Calculated properties

Q: What does LAK on r2SCAN geometries give for an O atom (bonded to 1 In, 1 Ga and 1 Zn at 1.88 to 2.05 Å) in amorphous InGaZnO4 of low density (5.24 g/cm³) (defect-free, quenched sample 8) (remark: such values missed their lab check; a learned potential made the glass)?
A: The electric quadrupole coupling constant C_Q of the O-17 nucleus is 4.66 MHz.